the reaction CH2OH* → CH2* + OH* on Si-terminated MnP-type RhSi(011) (axes b < a < c)
functional: RPBE//rev-vdW-DF2
activation energy from the adsorbed reactant: 0.69 eV

conversion of [WO$_{2}$(C$_{2}$H$_{4}$NO$_{2}$)(OH)(H$_{2}$O)] to [WO$_{2}$(C$_{2}$H$_{4}$NO$_{2}$)(C$_{2}$H$_{5}$NO$_{2}$)(OH)] in water with uptake of C$_{2}$H$_{5}$NO$_{2}$ and release of H$_{2}$O, ligand, in any protonation state: glycinate
functional: ωB97M-V/SMD//B3LYP-D4 with 12 explicit outer waters plus a DLPNO-CCSD(T) correction found without them
remark: not checked against measurements, and ωB97M-V/SMD's mean absolute error on binding constants is 1.8 log units
log K at 25 °C: -1.8